We ran r2SCAN+rVV10 on tin(II) telluride (space group Pm-3m) and found that its wavelength of the dip in reflectivity is 660 nm and its reflectivity at the bottom of the spectral dip is 42 %.
When CaRh3Ge7 (space group R-3c) is calculated with r²SCAN, the reflectance (λ = 450 nm) is 52 %, the reflectance (λ = 550 nm) is 51 %, the reflectance (λ = 633 nm) is 52 % and the reflectance (λ = 650 nm) is 53 %.
We ran r2SCAN+rVV10 on Ba4GeP4 (space group P4_2/nmc) and found that its E above hull is 31 meV/atom, its cohesive energy per atom is 4.14 eV per atom and its crystal density is 4.41 g/cc.
We ran r2SCAN+rVV10 on Ag3ZrS4 (space group P-43m) and found that its C11 is 57.7 GPa, its C12 is 11.2 GPa and its C44 is 3.7 GPa.